Al5BN3As3 in P3m1, neutral Al vacancy (site 5 of 5), 48-atom cell by r2SCAN -> maximum host-atom displacement Δr$_{max}$ 0.335 Å
La$_{3}$Se$_{2}$S in P$\bar{3}$m1, #164, neutral Kr interstitial (Kr$_\text{i}$), supercell of 24 atoms by r2SCAN -> maximum host-atom displacement Δr$_{max}$ 0.306 Å
SrMg$_{4}$Ga$_{2}$ in Cmmm, #65, neutral B interstitial (B$_\text{i}$), supercell of 42 atoms by r2SCAN -> maximum host-atom displacement Δr$_{max}$ 0.314 Å
V$_{6}$GeSb in Pm$\bar{3}$, #200, neutral N interstitial (N$_\text{i}$), supercell of 32 atoms by r2SCAN -> maximum host-atom displacement Δr$_{max}$ 0.288 Å
Na2Nb2Se3S in P3m1, neutral S interstitial, 32-atom cell by HSE06 -> maximum host-atom displacement Δr$_{max}$ 0.416 Å
Zr$_{2}$Ta$_{3}$WC$_{6}$ in P$\bar{3}$m1, #164, neutral Zr-site vacancy (V$_\text{Zr}$), supercell of 36 atoms by r2SCAN (remark: doubtful: the cells may differ in a second way, such as a distortion that only some of them made, so their differences needn't come from the stated change) -> maximum host-atom displacement Δr$_{max}$ 0.185 Å
Ca$_{6}$RhPt in Amm2, #38, neutral Ca-site vacancy (V$_\text{Ca}$) (site 1 of 4), supercell of 24 atoms by r2SCAN -> maximum host-atom displacement Δr$_{max}$ 0.327 Å
Mg4SnSb in P4/mmm, neutral C interstitial, 48-atom cell by r2SCAN -> maximum host-atom displacement Δr$_{max}$ 0.732 Å